DFT results

BeZn$_3$Se$_4$ in P$\bar{4}$3m, substitutional chlorine on the selenium site (Cl$_{Se}$), sublattice concentration 1/16 | r2SCAN | lattice constant a: 5.550 Å | mean distance from the doped site to its 4 nearest neighbours: 2.523 Å | change in volume per atom: 0.501 %
GaAlP2 in P2/m, (001) surface, 6.5 Å film | TASK | electron affinity: 2.55 eV